## Br4 H2 I1 In1 (P1)
r2SCAN+D4 results
formation energy: -0.69 eV/atom

## GeIBr2 (C2/m)
optB88-vdW results
formation energy: -0.77 eV/atom